DFT results

MgBeSe$_2$ [No. 33] / r2SCAN meta-GGA / volume 21.4 Å³/atom
La$_3$PSe$_2$ [No. 71] / r2SCAN meta-GGA / volume 28.2 Å³/atom
ZnAl2O4 spinel [Fd-3m] / G₀W₀@r2SCAN (with r2SCAN's spin-orbit coupling added) / calculated least direct gap by G0W0 with spin-orbit coupling 7.22 eV / calculated excess of the least direct gap over the band gap by G0W0 with spin-orbit coupling 0.02 eV
In$_6$ReO$_{12}$ [No. 148] / r2SCAN meta-GGA / volume 12.3 Å³/atom